DFT results

We ran ωB97M-V/SMD//B3LYP-D4 on Si–Si bond scission by OH⁻ in water for the silicon model cluster SiH(SiH3)F–SiH3 (microsolvated by 3 extra waters, 1 mol/L etchant, associative route) (remark: this method missed its lab check; rough, as its top isn't a saddle) and found that its gas-phase electronic term ΔE‡_gas of the Gibbs energy of activation at 25 °C is -46.5 kJ/mol, its ΔΔG‡_solv (continuum model, 25 °C) is 17.3 kJ/mol, its ΔZPVE term in ΔG‡ (25 °C) is 10.7 kJ/mol, its ΔH‡_thermal (25 °C, excl. ZPE) is -1.0 kJ/mol and its entropic component of the activation free energy (−TΔS, 25 °C) is 53.8 kJ/mol.
When the aqueous cleavage of the Si-C bond of SiF3-CH(SiH3)2 (a cluster model of SiC or SiCO) by OH⁻ (3 further explicit waters, etchant at 1 mol/L, associative path) is calculated with ωB97M-V/SMD//B3LYP-D4 (remark: this method missed its lab check), the gas-phase electronic term ΔE‡_gas of the Gibbs energy of activation at 25 °C is 109.6 kJ/mol, the ΔΔG‡_solv (continuum model, 25 °C) is 24.4 kJ/mol, the ΔZPVE term in ΔG‡ (25 °C) is -9.2 kJ/mol, the ΔH‡_thermal (25 °C, excl. ZPE) is -1.4 kJ/mol and the entropic component of the activation free energy (−TΔS, 25 °C) is 2.3 kJ/mol.